Within r2SCAN+rVV10, a structurally rearranged, initially clean (001) face of monoclinic HfO2 that has adsorbed 0.9 HF molecules per square nanometer (surface area of 1.05 nm² per cell) (remark: from a provisional projection) is found to have a mean F-Hf ICOHP (added F bonded to 1 Hf) of -6.30 eV and a mean F-Hf bond order ICOBI (added F bonded to 1 Hf) of 0.69.